DFT results

## CuAlSeS (P-4, no. 81)
PBEsol results
mean electron mass: 0.16 m_e

## Y3Pt2In3 (P-62m)
PBEsol results
lattice constant a: 7.619 Å
lattice constant c: 3.593 Å
density: 9.205 g/cm³
mean distance to the nearest neighbour: 2.940 Å

## WCoRu3 (Cm, no. 8)
r²SCAN results
density: 13.52 g/cm³
mean distance to the nearest neighbour: 2.598 Å
lattice constant a: 8.418 Å
lattice constant b: 3.764 Å
lattice constant c: 5.960 Å
β of the conventional cell: 134.7 °

## Pr2Fe2O3Se2 (I4/mmm, no. 139), (001) in-plane biaxial strain of -1.5%
PBEsol+DMFT results
largest lasting moment of a d shell in the paramagnet: 3.724 μB
largest instantaneous moment of a d shell: 3.765 μB